Computed values

| compound | space group | theory | result |
|---|---|---|---|
| SrAg3Ti4O12 | Im-3 | r2SCAN | net magnetic moment μ 0.0 Bohr magnetons per atom |
| CoGaF5 | C2/c | r2SCAN+U | magnitude of the Ga quadrupole coupling constant 22.9 MHz; highest Ga NQR frequency 11.7 MHz |
| Sr2Ru2O7 | Fd-3m | r2SCAN | average spin moment m_s per Ru site including the moments it induces 2.73 μ_B |
| Ba2PdAg3Sb4 | P-4m2 | r2SCAN+rVV10 | 5p-projected electron count per Ba site in the occupied bands 6.0; centroid of the occupied Ba 5p PDOS (E_F = 0) -13.73 eV; 4d-projected electron count per Pd site in the occupied bands 9.5; centroid of the occupied Pd 4d PDOS (E_F = 0) -2.73 eV; 4d-projected electron count per Ag site in the occupied bands 9.8; centroid of the occupied Ag 4d PDOS (E_F = 0) -5.21 eV |
| MnIrAl2 | I4/mmm | r2SCAN | electric field gradient V_zz at Mn 4.54 ×10²¹ V/m²; EFG asymmetry parameter η at the Mn site 0.00; magnitude of the Mn quadrupole coupling constant 36.3 MHz; highest Mn NQR frequency 10.9 MHz; electric field gradient V_zz at Al -0.48 ×10²¹ V/m²; EFG asymmetry parameter η at the Al site 0.00 |
| Hg3BrF | Imm2 | r2SCAN+SOC | valence-band spin splitting 5 meV; valence-band spin-splitting coefficient α 0.22 eV Å; magnitude of the conduction-band spin splitting 7 meV |
| Nb3Rh3Pd2 | Pmmm | r2SCAN | 4d-projected electron count per Nb site in the occupied bands 4.1; centroid of the occupied Nb 4d PDOS (E_F = 0) -2.68 eV; 4d-projected electron count per Rh site in the occupied bands 8.2; centroid of the occupied Rh 4d PDOS (E_F = 0) -2.98 eV; 4d-projected electron count per Pd site in the occupied bands 9.1; centroid of the occupied Pd 4d PDOS (E_F = 0) -3.96 eV |
| MgMnSnS4 | Imma | r2SCAN | N(E_F) including spin-orbit coupling 0.10 per eV per atom |
| Cs2CuI2Cl4 | I4/mmm | r2SCAN+rVV10 | absolute value of the spin moment μ_S at the Cu site (SOC included) 0.52 μ_B; total spin moment M_spin with spin–orbit coupling (SOC) 1.00 μB per formula unit |
| BaRhNbO6 | C2 | r2SCAN | bandgap pressure coefficient α_P -5.9 meV/GPa; calculated derivative of the band gap with respect to ln V 0.42 eV; calculated volume deformation potential of the minimum direct band gap 0.17 eV; fractional change in magnetic moment per fractional change in volume 0.10; bulk modulus (K) 71.5 GPa |
| Y5BSe4 | I4/m | r2SCAN | plasma frequency 3.85 eV; rms Fermi velocity ⟨v_F²⟩^(1/2) 6.65 ×10⁵ m/s; ρλ 22.3 ×10⁻¹⁶ Ω m²; smallest intraband plasma frequency 3.63 eV; ω_p,max 4.26 eV; resistivity scaling figure of merit ρλ for the best axis 18.7 ×10⁻¹⁶ Ω m² |
| NaMnPaSe4 | Imma | r2SCAN+rVV10 | mean Bader effective charge Q_B of Na 0.84 e; mean Bader effective charge Q_B of Mn 1.19 e; mean Bader effective charge Q_B of Pa 2.17 e; mean Bader effective charge Q_B of Se -1.05 e |